crystal & case & functional & remark & result \\
\hline
aqueous conversion of [Ga(C5H7NO4)(H2O)3]⁺ (octahedral, singlet, ligand bound by 1 amine N and 2 carboxyl O) to [Ga(C5H8NO4)(OH)(H2O)2]⁺ (octahedral, singlet, ligand bound by 1 amine N and 2 carboxyl O, protonated at carboxyl O) & balanced by liquid water; ligand, in any protonation state: L-glutamate & LC-ωPBE-D3(BJ)/SMD//B3LYP-D4 with no outer waters & not checked against measurements & standard ΔG at 25 °C 6.9 kJ mol⁻¹ \\
amorphous In-Zn oxide (In:Zn = 1:5) & O atom (bonded to 2 In and 2 Zn; 2.42 Å from the defect) at an O vacancy (charge +2; the missing O was bonded to 2 In and 2 Zn; nearest metals In at 2.2 Å, Zn at 2.2 Å, In at 2.4 Å, Zn at 2.5 Å and Zn at 3.2 Å) & HSE06 on r2SCAN geometries & such values missed their lab check; a learned potential made the glass; the structure isn't a minimum in HSE06 & ¹⁷O quadrupole coupling C_Q (eQV_zz/h) 3.27 MHz \\